First-principles data

BaAu2SiSe3S (P1) was studied in r²SCAN+rVV10 and r²SCAN, where its position of the strongest infrared absorption band equals 392 cm^-1, its integrated molar absorption coefficient of the strongest IR band equals 467 km/mol, its total intensity of the IR-active modes equals 1544 km/mol and its highest polar LO phonon frequency equals 498 cm^-1.